DFT results

Q: What does optB86b-vdW on r2SCAN geometries give for iron impurity atoms dissolved in cubic NiSi2 (Fm-3m, no. 225) (rich limits from the elemental reference phases or the onset of spontaneous vacancy formation, neglecting secondary compound phases) (remark: the same calculation in r2SCAN missed its lab check)?
A: The Q (V_Ni mechanism, equilibrium, Ni-rich, from the most stable site) is 6.36 eV and the equilibrium activation energy Q for diffusion via Ni vacancies in the Si-rich limit, measured from its lowest-energy site is 5.38 eV.

Task: estimate the PBEsol on r2SCAN geometries result for dissolved Ag in Ni2Si (Pnma) (rich limits set by the pure elements or spontaneous vacancies, ignoring other compounds) (remark: the same calculation in r2SCAN missed its lab check).
Answer: Q (V_Ni mechanism, equilibrium, Ni-rich, from the most stable site) 3.57 eV and equilibrium activation energy Q for diffusion via Ni vacancies in the Si-rich limit, measured from its lowest-energy site 1.40 eV

Q: What does DFT-r2SCAN give for dissolved Os in NiAl (Pm-3m) (rich limits set by the pure elements or spontaneous vacancies, ignoring other compounds) (remark: this method missed its lab check)?
A: The Q (V_Ni mechanism, equilibrium, Ni-rich, from the most stable site) is 4.98 eV and the equilibrium activation energy Q for diffusion via Ni vacancies in the Al-rich limit, measured from its lowest-energy site is 3.92 eV.

Q: What does optB86b-vdW on r2SCAN geometries give for dissolved Li in Ni3Si (Pm-3m) (rich limits set by the pure elements or spontaneous vacancies, ignoring other compounds) (remark: the same calculation in r2SCAN missed its lab check; this route is in doubt)?
A: The Q (V_Ni mechanism, equilibrium, Ni-rich, from the most stable site) is 2.57 eV and the equilibrium activation energy Q for diffusion via Ni vacancies in the Si-rich limit, measured from its lowest-energy site is 1.83 eV.